Computed values

Crystal & Symmetry & Case & Functional & Result \\
\hline
ordered Hf$_{0.5}$Ti$_{0.5}$Se$_2$ & C2/m, #12 & - & rev-vdW-DF2 & density of states within about 0.2 eV of the Fermi level 0.214 states/eV per atom \\
RuCo$_6$ (10$\bar{1}$1) & R$\bar{3}$, #148 & 12.4 Å thick film & DFT-r2SCAN & density of states within about 0.2 eV of the Fermi level 0.775 states/eV per atom; spin polarisation near the Fermi level -61.35 %; largest spin moment on one atom 2.169 μB \\